{"formula": "AlMe2Cl adsorbate on pristine Mo(110)", "case": "molecular adsorbate, areal density 0.89 nm⁻²", "xc": "r2SCAN+rVV10", "remark": "at best metastable, as a reacted form is lower in r2SCAN+rVV10; some Bader basins are ill defined", "Bader net charge on the adsorbed molecule or its fragments [e]": -0.32}
{"formula": "SiF4 adsorbed on Si(100)-(2×1) with one OH and one H per dimer, all OH on the same side of the row", "case": "molecular adsorbate, areal density 0.85 nm⁻²", "xc": "r2SCAN+rVV10", "Bader net charge on the adsorbed molecule or its fragments [e]": -0.05, "vacuum level shift upon adsorption [eV]": 0.14}
{"formula": "CH2CHO adsorbed on the Ru(0001) surface", "xc": "rev-vdW-DF2", "net adsorbate charge (Bader partitioning of the electron density) [e]": -0.59, "adsorption-induced work function change at a coverage of one adsorbate per 1.02 nm² [eV]": -0.45, "largest harmonic frequency of the adsorbed species [cm⁻¹]": 3047}
{"formula": "CCHCHCCHC on Rh(111) with 3.0 preadsorbed I atoms per nm²", "case": "surface cell area 1.01 nm²", "xc": "rev-vdW-DF2", "net adsorbate charge (Bader partitioning of the electron density) [e]": -0.68, "work function shift upon adsorption [eV]": -0.34, "largest harmonic frequency of the adsorbed species [cm⁻¹]": 3080}
{"formula": "Ta(CH3)3 adsorbed on Al-terminated Al3Ta(110)", "xc": "rev-vdW-DF2", "net adsorbate charge (Bader partitioning of the electron density) [e]": -0.96, "adsorption-induced work function change at a coverage of one adsorbate per 1.4 nm² [eV]": -0.21, "largest harmonic frequency of the adsorbed species [cm⁻¹]": 2979}
{"formula": "RuCp2 adsorbate on the bare Pd(111) surface", "case": "molecular adsorbate, areal density 0.95 nm⁻²", "xc": "r2SCAN+rVV10", "Bader net charge on the adsorbed molecule or its fragments [e]": 0.11, "Δφ upon adsorption [eV]": -1.24}
{"formula": "CH2C(C)O adsorbed on the Pt(111) surface", "xc": "rev-vdW-DF2", "net adsorbate charge (Bader partitioning of the electron density) [e]": -0.24, "adsorption-induced work function change at a coverage of one adsorbate per 1.29 nm² [eV]": 0.17, "largest harmonic frequency of the adsorbed species [cm⁻¹]": 3009}
{"formula": "RhHCl2 on the Al/Rh-terminated (110) surface of RhAl", "xc": "rev-vdW-DF2", "net adsorbate charge (Bader partitioning of the electron density) [e]": -1.65, "adsorption-induced work function change at a coverage of one adsorbate per 1.01 nm² [eV]": 0.27, "largest harmonic frequency of the adsorbed species [cm⁻¹]": 1464}